Simulation summary

| formula | case | method | remark | ⁷¹Ga C_Q [MHz] | asymmetry η_Q of the quadrupole coupling tensor |
|---|---|---|---|---|---|
| amorphous In-Ga-Zn oxide (In:Ga:Zn = 2:1:1) | Ga atom (bonded to 4 O; 3.89 Å from the defect) at an O vacancy with one H 3.7 Å away (charge -1; as H on metal; the missing O was bonded to 1 In, 1 Ga and 1 Zn; the metals nearest to the vacant site are In at 2.2 Å, In at 2.6 Å, Ga at 3.3 Å, Zn at 3.6 Å and Ga at 3.8 Å) | r²SCAN | such values missed their lab check; a learned potential made the glass; it may ionize in a larger cell; metals trap two of the electrons, and in HSE06 such forms are almost never as stable as charge +1; includes a lasting rearrangement of the glass | -19.5 | 0.59 |